Simulation summary

[r²SCAN+rVV10] wurtzite GaN (0001) slab model (space group P63mc, 2 cation layers, no substrate), OH⁻/H⁺ adsorbed on the positive/negative polar surface, 3 of each per 2×2 supercell of area 35 Å² (remark: not checked against measurements): tensile (+) or compressive (−) surface stress along the cell's 6.37 Å axis = 0.16 N/m, surface stress perpendicular to the 6.37 Å cell edge (tensile positive) = 0.84 N/m, surface shear stress magnitude along the 6.37 Å cell vector = 0.81 N/m